{"formula": "Cr2ICl2Br3", "case": "sheet", "xc": "r2SCAN meta-GGA", "remark": "doubtful", "electron affinity [eV]": 4.88}
{"formula": "TiSTe", "case": "neutral Ti vacancy in a sheet, under +3% of biaxial strain in its plane, 36-atom cell", "xc": "HSE03", "remark": "doubtful", "electron affinity [eV]": 5.53}
{"formula": "ferroelectric LN", "sg": "R3c, No. 161", "case": "(11-20) surface plane, 7.8 Å film", "measured": "LiNbO3 (R3c): electron affinity = 1.5 eV", "xc": "r2SCAN meta-GGA", "electron affinity [eV]": 4.13}
{"formula": "monoclinic Bi2InSbTe6", "sg": "Pm, No. 6", "case": "atomically thin sheet, 1 layer", "xc": "RPBE+D3", "remark": "doubtful", "electron affinity [eV]": 4.62}
{"formula": "Ge5SSe2Te2", "sg": "R3m", "case": "(11-20) surface, 8.0 Å film", "xc": "WC", "electron affinity [eV]": 4.24}
{"formula": "chalcopyrite magnesium silicon phosphide", "case": "(1 1 0) surface plane, 12.2 Å film", "xc": "HSE06@PBE", "electron affinity [eV]": 4.04}
{"formula": "2H-cadmium(II) iodide", "case": "atomically thin sheet, 1 layer", "xc": "MS2", "electron affinity [eV]": 3.73}
{"formula": "diamond (carbon)", "case": "(1 1 0) surface plane, 15.1 Å film, hydrogen-capped", "xc": "DFT (PBE)", "electron affinity [eV]": 0.99}